At the PBEsol level, the (110) surface of zinc-blende CuCl [F-43m] (16.8 Å film) (remark: doubtful: the cells may differ in a second way, such as a distortion that only some of them made, so their differences needn't come from the stated change) shows an E_vac − E_VBM of 5.42 eV.
At the PW91 level, the (11-20) surface of Mg2SSe [P3m1] (8.3 Å film) shows an E_vac − E_VBM of 6.42 eV.
According to PBE+D3(BJ), a 2D slab of monoclinic ordered W0.5Mo0.5S2 [No. 6] (2-layer stack) (remark: doubtful) has an E_vac − E_VBM of 5.36 eV.
At the PBE+D3(BJ) level, trigonal ordered Ga0.5Al0.5As0.5Sb0.5(11-20) [No. 156] (film thickness 8.4 Å) shows an E_vac − E_VBM of 4.92 eV.
Experiment gives In2O3 (Ia-3) an ionisation energy of 8.15 eV. At the rVV10 level, corundum-type indium(III) oxide(0001) (film thickness 9.7 Å) shows an E_vac − E_VBM of 6.47 eV.
At the RPBE level, trigonal ordered ZnSe0.5Te0.5(11-20) [No. 156] (film thickness 4.1 Å) shows an E_vac − E_VBM of 5.72 eV.
At the PBE level, t-zirconium dioxide(100) (film thickness 21.7 Å) shows an E_vac − E_VBM of 5.89 eV.
At the PBE+D3 level, the (11-20) surface of CuPt-ordered InGaAs2 [R3m] (6.3 Å film) shows an E_vac − E_VBM of 4.98 eV.
According to r²SCAN, trigonal Al1 B1 N1 Sb1(11-20) [No. 156] (film thickness 5.1 Å) has an E_vac − E_VBM of 4.62 eV.
According to AM05, tetragonal In1 K1 Te2(101) [No. 140] (film thickness 11.3 Å) has an E_vac − E_VBM of 4.61 eV.
At the HSE06@PBE level, orthorhombic Al2 As3 Ga1(010) [No. 44] (film thickness 12.2 Å) shows an E_vac − E_VBM of 5.55 eV.
At the r²SCAN level, trigonal ordered Mg0.5Zn0.5O(11-20) [No. 156] (film thickness 9.8 Å) shows an E_vac − E_VBM of 5.95 eV.
In the lab, InP (F-43m) shows an ionisation energy of 5.7 eV (sum of gap and electron affinity). At the r²SCAN level, wurtzite indium phosphide(11-20) (film thickness 8.4 Å) shows an E_vac − E_VBM of 5.61 eV.
At the PBE level, monoclinic ordered In0.5Ga0.25Al0.25As(010) [No. 8] (film thickness 4.2 Å) shows an E_vac − E_VBM of 5.25 eV.
At the PBE+D3(BJ) level, tetragonal Ca4 O1 P2(100) [No. 139] (film thickness 11.3 Å) shows an E_vac − E_VBM of 2.85 eV.
At the RPBE level, trigonal ordered Ga0.5Al0.5Bi(11-20) [No. 156] (film thickness 6.7 Å) shows an E_vac − E_VBM of 4.36 eV.